Simulation summary

Calculations on InCl3 (R-3) (at 3 GPa) with r²SCAN+D3(BJ) yield a V/N of 23 Å³/atom.

With mBEEF, we obtain for Mn2CoGa (F-43m) (+3.6% biaxial strain in the (001) plane) a V/N of 13 Å³/atom.

Calculations on Ta4WRe (P4/mmm) with vdW-DF3-opt1 yield a V/N of 17 Å³/atom.

With HSE, we obtain for Pt2Cu3 (R-3m) a V/N of 13 Å³/atom.